G0W0@ωB97X-D3(BJ)//ωB97X-D3(BJ) predicts that gaseous 1-C4F8 (name: octafluoro-1-butene) (remark: not checked against measurements) has a BE of occupied level 12 (levels counted from the highest, degeneracies grouped) of 20.9 eV, a BE of occupied level 13 (levels counted from the highest, degeneracies grouped) of 21.3 eV, a BE of occupied level 14 (levels counted from the highest, degeneracies grouped) of 21.6 eV, a BE of occupied level 15 (levels counted from the highest, degeneracies grouped) of 22.6 eV, a BE of occupied level 16 (levels counted from the highest, degeneracies grouped) of 23.8 eV and a BE of occupied level 17 (levels counted from the highest, degeneracies grouped) of 25.8 eV.
G0W0@ωB97X-D3(BJ)//ωB97X-D3(BJ) predicts that gaseous CF3CH2CHF2 (name: 1,1,1,3,3-pentafluoropropane) (remark: not checked against measurements) has a BE of occupied level 12 (levels counted from the highest, degeneracies grouped) of 20.1 eV, a BE of occupied level 13 (levels counted from the highest, degeneracies grouped) of 20.7 eV, a BE of occupied level 14 (levels counted from the highest, degeneracies grouped) of 22.6 eV, a BE of occupied level 15 (levels counted from the highest, degeneracies grouped) of 24.0 eV, a BE of occupied level 16 (levels counted from the highest, degeneracies grouped) of 26.9 eV and a BE of occupied level 17 (levels counted from the highest, degeneracies grouped) of 38.4 eV.